compound & symmetry & functional & result & measured \\
\hline
YMnFe₂Co₂ & No. 44 & r²SCAN & crystal density 7.17 g/cm^3; energy relative to competing phases 75 meV atom⁻¹; cohesive energy (E$_{coh}$) 4.45 eV atom⁻¹; electronic DOS g(E$_{F}$) 0.35 per eV per atom & - \\
RuKO$_{2}$F & I4$_{1}$/a, #88 & r²SCAN & crystal density 4.45 g/cm^3; cohesive energy (E$_{coh}$) 4.33 eV atom⁻¹ & - \\
Cr$_{3}$O$_{2}$F$_{5}$ & C2/c, #15 & r2SCAN+U & crystal density 4.40 g/cm^3; energy relative to competing phases 106 meV atom⁻¹ & - \\
CsMoBr₃ & No. 140 & r2SCAN+U+rVV10 & crystal density 4.59 g/cm^3; energy relative to competing phases 135 meV atom⁻¹ & - \\
CoMnB & Fmmm, #69 & r²SCAN & crystal density 7.58 g/cm^3; cohesive energy (E$_{coh}$) 4.94 eV atom⁻¹; electronic DOS g(E$_{F}$) 0.35 per eV per atom & - \\
(C$_{4}$H$_{6}$ON$_{3}$)(HSO$_{4}$) & Cc, #9 & r2SCAN+D4 & crystal density 1.84 g/cm^3; energy relative to competing phases 96 meV atom⁻¹ & - \\
lithium iron(III) oxide & I-42d, #122 & PBE+U & crystal density 3.47 g/cm^3 & LiFeO2 (cubic, Fm-3m): density = 4.368 g/cm³ (single crystal) \\
FeCuRbF$_{7}$ & P2$_{1}$/c, #14 & r2SCAN+U & crystal density 4.05 g/cm^3; energy relative to competing phases -2 meV atom⁻¹ & - \\